{"formula": "YSc2Pt6Pd3", "sg": "C2/m", "xc": "HSEsol", "volume [A^3/atom]": 16}